Computed values

Ge4SSeTe2 (R3m), ε_biax = -1.5% in the (0001) plane by r2SCAN meta-GGA => strain component in the direction normal to (0001) 2.560 %
ThCr2Si2-type SrCo2Si2, ε_biax = +1% in the (001) plane by r2SCAN meta-GGA => atomic volume 16.6 Å³/atom
CsLi2P (R-3m), on the lattice of CsLi2As by HSE06 hybrid DFT => calculated Eg 1.37 eV
WMo2C3 (Amm2) by mBEEF (remark: doubtful: it includes the strain energy of another functional's geometry) => E_form -0.10 eV atom⁻¹
W2B3 (Imm2) by HSE06 hybrid DFT => bulk modulus 354 GPa
Ni3PdCd8 (Pm-3m), cell parameters taken from Ni3PdIn8 by MS-PBEl (remark: doubtful) => N(E) within ~0.4 eV of EF 0.460 states/eV per atom
Ti6Ru2CoNiCu2 (I4mm) by SCAN (remark: doubtful: it includes the strain energy of another functional's geometry) => E_form -0.47 eV atom⁻¹
MgZn2CdTeSSe2 (Pm) by PET-MAD-S 1.6+D3(BJ) (machine-learned potential) => polycrystalline transverse sound velocity 2.109 km s⁻¹, θD from the mean sound velocity 240.0 K
IrNiCuAl3 (P4mm) by vdW-DF2 => atomic volume 13.8 Å³/atom
RuCoNiAl3 (P3m1) by BLYP => calculated Eg 0.00 eV
RbLiMgSe2 (I-4m2) by DFT (PBEsol) => E_form -1.28 eV atom⁻¹
B2 AuMg, ε_biax = +2.25% in the (001) plane by WC => lowest optical phonon frequency at Γ (imaginary shown as negative) 204.3 cm⁻¹